Computed values

When Pd<sub>2</sub>CuSn<sub>4</sub> [R-3m] (+2% biaxial strain in the (11-20) plane) is calculated with GAM, the electronic DOS in a window of about ±0.2 eV centered on the Fermi energy is 0.409 states/eV per atom, the E(ε) − E(0) is 2.712 meV/atom and the mean in-plane stress σ<sub>∥</sub> (positive = tensile) is 0.893 GPa.